Calculated properties

HSE run on scheelite-type LuVO4 [I41/a], Sr substituting for Lu, 1 in 4 (remark: doubtful: it includes the strain energy of another functional's geometry) finished: substitution energy E_sub = 4.82 eV
DFT-LDA run on Pd7Au [Fm-3m] finished: density of states within about 0.4 eV of the Fermi energy = 1.543 states/eV per atom
GGA-PBEsol run on shandite-type Pd3Pb2Se2, Ge(Pb) defect (6-fold site), 1 in 8 finished: substitution energy E_sub = 0.64 eV
v2-sregTM run on MgY2Au intermetallic, thin film exposing the (110) face, about 8 Å thick, with Cu for the outermost Au finished: work function Φ = 3.60 eV
r²SCAN run on hexagonal Sc3As2Te [P63/mmc, no. 194], neutral Te(Sc) defect (next to 3 As and 3 Te), 48-atom cell finished: average outward breathing displacement of the defect's nearest neighbours = 0.164 Å, maximum host-atom displacement Δr_max = 0.328 Å
MS1 run on tetragonal Fr2PoCl4Br2 [I4/mmm, no. 139] finished: direction-averaged hole mass m_h (harmonic mean) = 1.970 m_0
GGA-PBEsol run on hexagonal titanium iridium germanide Ti3Ir2Ge3 [P-62m, no. 189], Al(Ge) defect, 1 in 9 finished: density of states within about 0.4 eV of the Fermi energy = 0.627 states/eV per atom
PET-MAD-S 1.6 (machine-learned potential) run on monoclinic CaMg3Zn intermetallic [P21/m, no. 11] finished: formation energy per atom = -0.14 eV/atom
HSE run on orthorhombic Ba2HgSbBi [Cmc21, no. 36], S(Sb) defect, 1 in 6 (remark: doubtful) finished: substitution energy E_sub = -1.35 eV
r²SCAN run on rhombohedral molybdenum(III) oxide [R-3c, no. 167] finished: volume = 10.5 A^3/atom
GGA-PBEsol run on YAgS2 [P2/m], (100) surface, 19.4 Å film finished: calculated band gap E_g = 1.76 eV
r²SCAN run on tetragonal lanthanum iridium nickel phosphide La2Ir3NiP4 [P-4m2, no. 115], neutral V(La) defect, 40-atom cell, from the pure elements finished: ΔE_f = 5.00 eV
PET-MAD-S 1.6 (machine-learned potential) run on hexagonal zirconium palladium telluride Zr6PdTe2 [P-62m, no. 189] finished: Hill-averaged shear modulus G_H = 54.09 GPa, polycrystalline Young's modulus (Hill) = 140.8 GPa, stiffness matrix element C11 = 187.6 GPa, stiffness matrix element C12 = 75.90 GPa, stiffness matrix element C13 = 88.91 GPa, stiffness matrix element C33 = 181.4 GPa
HSE run on rhombohedral Rh3In4 intermetallic [R-3m, no. 166], (10-11)-oriented surface, 11.5 Å film finished: calculated band gap E_g = 0.00 eV
PET-OMAD-S (machine-learned potential) run on trigonal hafnium titanium selenide Hf2TiSe6 [P-31m, no. 162] (remark: doubtful: it includes the strain energy of another functional's geometry) finished: formation energy per atom = -1.24 eV/atom
HISS run on Ga7P4Sb3 [Cm], As substituting for Sb (site 1 of 3), 1 in 9 finished: calculated maximum bandgap in the neighbourhood of the Fermi energy = 0.534 eV, calculated HOMO-LUMO energy gap ΔE_HL = 0.534 eV